Computed values

AgCuCa3 (space group No. 11), neutral vacancy on the copper sublattice (V(Cu)), Cu-rich by r²SCAN+rVV10 -> formation energy 0.66 eV
orthorhombic HfPbO3 (space group No. 55), (001) slab by r²SCAN -> χ (semilocal DFT) 1.55 eV, ionisation energy I at the semilocal level 4.89 eV